Computed values

Task: estimate the GFN1-xTB (tight binding) result for ordered GaP$_{0.4}$As$_{0.4}$Sb$_{0.2}$ in I$\bar{4}$m2, #119.
Answer: volume 24 Å³/atom

Task: estimate the r2SCAN+rVV10 result for TiSnPtSe$_6$ in P3m1, #156 ((0001) plane strained biaxially by +3.6%).
Answer: volume 24 Å³/atom

Q: What does HSE06 give for Ba$_2$ScO$_3$ in Immm, #71 (+1.5% uniaxial deformation along [001], cell otherwise fixed)?
A: The lowest optical phonon at the zone centre (negative if imaginary) is 76.96 cm⁻¹.

Q: What does r2SCAN give for ordered Rb$_{0.5}$K$_{0.5}$PF$_4$ in C2, #5 (same cell size and shape as RbKAs$_2$F$_8$)?
A: The mean distance to the nearest neighbour is 1.882 Å and the mean distance from the P site to its 4 nearest neighbours is 1.710 Å.

Q: What does HSE06 give for Rb2SnZn2Te4 in C2/m?
A: The volume is 35 Å³/atom.

Task: estimate the HSE06 result for KLiPdCl$_6$ in P312, #149 ((11$\bar{2}$0) plane strained biaxially by -1.6%).
Answer: calculated band gap 2.7 eV

Task: estimate the RPA@r2SCAN result for ordered SrTe$_{0.5}$S$_{0.5}$ in P4/mmm, #123.
Answer: energy of mixing from SrS and SrTe in the Fm-3m structure 109.6 meV/atom

In the lab, ZrO2 (P21/c) shows a refractive index of 2.2 (baddeleyite, at 589 nm). In the lab, ZrO2 (tetragonal, P42/nmc) shows an electronic permittivity of 4.9 (orientation average).
Task: estimate the r2SCAN result for monoclinic zirconia in P2$_1$/c, #14.
Answer: mean electronic relative permittivity 4.854 and long-wavelength refractive index (mean over directions) 2.203